Simulation summary

The (11-20) facet of rhombohedral YScCSe (space group R3m, #160) (3.6 Å thick layer) was studied in DFT-r2SCAN, where its ionization potential equals 3.84 eV.
The (010) facet of monoclinic Cs$_{2}$Li$_{3}$Br$_{5}$ (space group C2/m, #12) (6.5 Å thick layer) was studied in DFT-r2SCAN, where its ionization potential equals 5.88 eV.
Within r2SCAN+rVV10, the (100) surface of NaLiTe (space group P4/nmm) (11.2 Å film) is found to have an ionization potential of 4.81 eV.
The (001) facet of tetragonal AlP (space group P4$_{2}$/mnm, #136) (3.9 Å thick layer) was studied in PBEsol+D3(BJ), where its ionization potential equals 6.19 eV.
The (11-20) surface of SrPtO3 (space group R-3) (11.1 Å film) was studied in SCAN+rVV10, where its ionization potential equals 4.81 eV.
The (010) facet of orthorhombic La$_{2}$OS$_{2}$ (space group Cmc2$_{1}$, #36) (7.6 Å thick layer) was studied in PBEsol+D3, where its ionization potential equals 4.50 eV.
Within HSE06+D3, a two-dimensional structure of monoclinic In$_{3}$GaTe$_{2}$Se$_{2}$ (space group Pm, #6) (2 ML) (remark: doubtful) is found to have an ionization potential of 5.80 eV.
The (010) facet of orthorhombic TlF$_{3}$ (space group Pnma, #62) (3.5 Å thick layer) was studied in vdW-DF-cx, where its ionization potential equals 9.44 eV.
Within DFT-r2SCAN, the (11-20) surface of Cd5STe4 (space group R3m) (9.0 Å film) is found to have an ionization potential of 5.66 eV.
The (001) facet of triclinic SnZnO$_{2}$ (space group P-1, #2) (22.2 Å thick layer) was studied in DFT-r2SCAN, where its ionization potential equals 5.44 eV.
Within HISS, a sheet of ScBi2SbSe6 (space group Cm) (1 layer) (remark: doubtful) is found to have an ionization potential of 6.25 eV.
The (001) facet of monoclinic SiGe (space group C2/m, #12) (20.1-Å-thick slab passivated with hydrogen) was studied in HSE06@PBE (remark: doubtful: the cell's symmetry or starting geometry may have kept it from a lower structure), where its ionization potential equals 4.80 eV.
Within rVV10, a two-dimensional structure of monoclinic CdHgTe$_{2}$ (space group P2$_{1}$/c, #14) (1 monolayer) is found to have an ionization potential of 5.49 eV.
The (11-20) facet of rhombohedral RbScS$_{2}$ (space group R-3m, #166) (7.6 Å thick layer) was studied in DFT (LDA), where its ionization potential equals 4.75 eV.
Within DFT-HSE06, the (100) facet of tetragonal Sr$_{4}$SbTe$_{2}$Cl (space group I4/mmm, #139) (6.5 Å thick layer) is found to have an ionization potential of 4.26 eV.
The (11-20) facet of rhombohedral LuTlPo$_{2}$ (space group R-3m, #166) (13.2 Å thick layer) was studied in DFT-r2SCAN, where its ionization potential equals 4.44 eV.